Ru3IrNi2Al6 (space group P4mm), neutral Al vacancy (next to 6 Al, 2 Ir, 2 Ni and 4 Ru), 24-atom cell
functional: PBE
D(E) averaged from about 0.4 eV below to about 0.4 eV above E_F: 0.519 states/eV per atom

B6 P1 (space group R-3m, rhombohedral), P-site Se (Se_{P}), substitution level 1/4
functional: PBEsol
remark: doubtful
cell spin magnetic moment: 0.220 μ_B
highest spin moment of any atom: 0.061 μ_B

Mn1 O4 Se1 (space group Cmcm, orthorhombic), neutral Mn vacancy (V_{Mn}), simulation box of 36 atoms
functional: r²SCAN+rVV10
remark: not the ground state
cell spin magnetic moment: 23 μ_B
highest spin moment of any atom: 3.960 μ_B

CdI2, S substituting for I in a sheet, under +1% of biaxial strain in its plane, 4.17% S
functional: PBEsol
cell spin magnetic moment: 1 μ_B
highest spin moment of any atom: 0.347 μ_B

Sn2GeSe6 (space group P-31m), sheet, 1 layer
functional: HSE06@PBE
computed E_gap: 1.04 eV

double perovskite Sr2NiMoO6 (space group I4/m, tetragonal), neutral Mo-on-Ni antisite (Mo_{Ni}), supercell size: 40 atoms, reference: pure elements
functional: PBEsol
formation energy: -2.02 eV

double perovskite MgLa2TiO6, (010) face, 8.5 Å slab
functional: PBE
mean NN distance: 2.036 Å
slab thickness d between the centres of the outermost atoms: 7.563 Å
separation of the closest pair of atoms: 1.844 Å

ordered Ge0.25Si0.75O2 (space group C2, monoclinic), Si-site B (B_{Si}) (site 1 of 2), substitution level 1/6
functional: HSE06@PBE
computed largest energy gap near the Fermi level: 5.497 eV
computed HOMO-LUMO energy gap ΔE_HL: 1.078 eV
cell spin magnetic moment: 1 μ_B
highest spin moment of any atom: 0.159 μ_B